First-principles data

HSE06 hybrid DFT gives interstitial C near the interface of SiO2 on 4H-SiC(1-100) (0.1 Å into the amorphous SiO2 from interface 1, bonded to 1 C + 1 O + 1 Si at charge +2, bonded to 1 C + 3 Si at charge -2) (remark: one site in one model; a metastable level; includes a wider rearrangement of the stack; this method missed its lab check) a trap energy ET − EV for the +1/0 transition, with EV of 4H-SiC of 0.84 eV, a +1/0 transition level below the CBM of 4H-SiC of 2.30 eV, an E(+1/0) − EV, with EV of amorphous SiO2 of 2.99 eV and a trap level (+1/0) below EC of a-SiO2 of 4.48 eV.